DFT results

r²SCAN+D4 run on Cu2Al in R3m finished: formation energy = -0.08 eV per atom [measured: Cu2Al (γ): formation enthalpy -68.9 kJ/mol]
HSE06 hybrid DFT run on tetragonal NbCs₂SeCl₅ in I4mm finished: calculated band gap = 2.75 eV
DFT (PBE) run on rhombohedral AlPt₂La in R-3m finished: formation energy = -1.11 eV per atom
DFT (PBE) run on tetragonal SmSF in P4/nmm finished: density = 6.37 g/cm³, energy above competing phases = -27 meV/atom [measured: density 6.49 g/cm³ (tetragonal PbFCl type, X-ray density)]
r2SCAN meta-GGA run on monoclinic MoAs₄ in C2/c finished: formation energy = -0.09 eV per atom
r2SCAN meta-GGA run on β-FeSe in P4/nmm, no spin finished: density = 5.87 g/cm³, cohesive energy = 3.63 eV/atom, states at Fermi level = 0.64 per eV per atom [measured: FeSe (P4/nmm): density 6.7 g/cm³ (300 K), cohesive energy 707 kJ/mol (heats of formation)]
r2SCAN meta-GGA run on rhombohedral RuTlO₃ in R-3 finished: formation energy = -1.05 eV per atom
r2SCAN meta-GGA run on tetragonal CrMnN₂ in I-42d finished: largest atomic moment = 3.31 μB, magnetisation = 0.00 T, size of the spin polarisation at Fermi level = 0.0 %, lead of parallel spins over the best other order = -149 meV per magnetic atom
r2SCAN meta-GGA run on hexagonal AlBe₂U₆ in P6/mmm finished: volume = 16.6 Å³ per atom
r²SCAN+U run on monoclinic MnBe₃O₄ in P2₁ finished: net magnetic moment = 0.00 μB per atom
r2SCAN meta-GGA run on tetragonal Ir₉Fe₂Mn₅ in I4/mmm finished: volume = 13.6 Å³ per atom
r2SCAN meta-GGA run on tetragonal OsU₂C₂ in I4/mmm finished: largest atomic moment = 0.90 μB, magnetisation = 0.00 T, size of the spin polarisation at Fermi level = 0.0 %, lead of parallel spins over the best other order = -19 meV per magnetic atom
r²SCAN with spin-orbit coupling run on rhombohedral RhFeO₃ in R3c finished: weak moment per magnetic atom = 0.024 μB, canting angle = 0.39 °
r2SCAN meta-GGA run on monoclinic Sn₂Hf₅Te₃S₉ in Cm finished: formation energy = -1.37 eV per atom
r²SCAN+rVV10 run on tetragonal MnAc₂O₄ in I4/mmm finished: volume = 16.1 Å³ per atom
r²SCAN+D4 run on P2H4S2 in C2/c finished: volume = 16.6 Å³ per atom
r²SCAN+U run on orthorhombic MoRb₂F₆ in Cmc2₁ finished: density = 4.07 g/cm³, energy above competing phases = 10 meV/atom
r2SCAN meta-GGA run on RbAuSe in Cmcm finished: net magnetic moment = 0.00 μB per atom
r2SCAN meta-GGA run on LiBa2Mg3 in P63/mmc finished: net magnetic moment = 0.00 μB per atom
r2SCAN meta-GGA run on orthorhombic SnPtEu in Pnma finished: shear modulus = 31 GPa, Young's modulus = 83 GPa
r2SCAN meta-GGA run on TiBi2 in Fddd finished: formation energy = -0.16 eV per atom
r2SCAN meta-GGA run on rhombohedral PdCsF₆ in R-3 finished: formation energy = -1.80 eV per atom
HSEsol run on tetragonal Cs₂Si₂S₅ in I-42m finished: volume = 30.6 Å³ per atom
r²SCANh run on orthorhombic La₃B₂N₄ in Immm finished: calculated band gap = 0.00 eV
DD-r²SCANH with spin-orbit coupling run on tetragonal V₅CdRb₄O₁₅Cl in P4 finished: calculated band gap = 5.05 eV
r2SCAN meta-GGA run on trigonal MgEu₂H₆ in P-3m1 finished: largest atomic moment = 6.70 μB, magnetisation = 1.60 T, lead of parallel spins over the best other order = 17 meV per magnetic atom
DFT (PBE) run on cubic SbBO₃ in P2₁3 finished: density = 2.32 g/cm³, energy above competing phases = -5 meV/atom, cohesive energy = 5.52 eV/atom
DFT (PBE) run on cubic Ga₃Ni₈Hf₅ in Pm-3m finished: net magnetic moment = 0.00 μB per atom
r²SCAN+rVV10 run on orthorhombic CoAsP₂ in Immm finished: calculated band gap = 0.00 eV
r2SCAN meta-GGA run on rhombohedral Mn₅Na₂As₄ in R-3m (remark: the magnetic order is undecided) finished: lead of parallel spins over the best other order = -315 meV per magnetic atom
r2SCAN meta-GGA run on rhombohedral Tc₃ReHf₂ in R-3m finished: bulk modulus = 246 GPa
r²SCAN+U run on tetragonal TcWMgO₆ in P-42₁m finished: largest atomic moment = 1.58 μB, magnetisation = 0.00 T, lead of parallel spins over the best other order = -119 meV per magnetic atom